First-principles data

[DFT (PBEsol)] KLiCd₃O₄ [Cm]: hole effective mass mh* harmonically averaged over directions = 0.706 mₑ
[DFT (PBEsol)] MgHg₂Zn₃Te₆ [Pmm2], P = 2 GPa: hole effective mass mh* harmonically averaged over directions = 0.152 mₑ
[optPBE-vdW] rhombohedral KNbO3 [R3m], +1.5% shear strain between [11-20] and [1-100] (remark: doubtful): hole effective mass mh* harmonically averaged over directions = 1.662 mₑ
[DFT (PBEsol)] Ta3V3N10 [Amm2], -0.5% biaxial strain in the (001) plane: hole effective mass mh* harmonically averaged over directions = 0.347 mₑ, elastic strain energy = 0.696 meV/atom, mean biaxial stress (tension positive) = -1.741 GPa
[rev-vdW-DF2] C₈H₆O₄S₂W [P-1]: hole effective mass mh* harmonically averaged over directions = 3.795 mₑ
[DFT (PBEsol)] La₂ScInO₆ [P2₁/c] (remark: doubtful): hole effective mass mh* harmonically averaged over directions = 1.403 mₑ
[AM05] Sn₅SiN₈ [R-3m], keeping the Sn₅GeN₈ lattice (remark: doubtful: the gap is so narrow that the bands may be inverted): hole effective mass mh* harmonically averaged over directions = 0.792 mₑ
[DFT (PBEsol)] CaBePH [P3m1]: hole effective mass mh* harmonically averaged over directions = 0.355 mₑ, VRH shear modulus G = 62.24 GPa, Hill-averaged Young's modulus = 146.1 GPa, C11 = 192.8 GPa, C12 = 44.98 GPa
[HSE06+D3(BJ)] C4H8N10O8 [P-1], +3% biaxial strain in the (001) plane, other dimensions held (remark: doubtful): hole effective mass mh* harmonically averaged over directions = 7.666 mₑ
[DFT (PBEsol)] Ba₄Zn₂PNAs₂ [Pm]: hole effective mass mh* harmonically averaged over directions = 0.251 mₑ
[TM] Ga₂YB₂N₅ [R3m]: hole effective mass mh* harmonically averaged over directions = 0.586 mₑ
[rVV10] C7H9N [Fdd2] (remark: doubtful): hole effective mass mh* harmonically averaged over directions = 3.879 mₑ
[DFT (PBEsol)] Y₂ZnMnO₆ [C2/m], ferromagnetic: hole effective mass mh* harmonically averaged over directions = 2.397 mₑ, maximum site-projected spin moment = 2.402 Bohr magnetons
[DFT-LDA] In₂H₂FBr₃ [P3m1]: hole effective mass mh* harmonically averaged over directions = 2.067 mₑ
[TASK] Cs₂NaLi₂Br₅ [P-1] (remark: doubtful): hole effective mass mh* harmonically averaged over directions = 1.665 mₑ
[PBEsol+SOC] YCO [C2/m]: hole effective mass mh* harmonically averaged over directions = 2.300 mₑ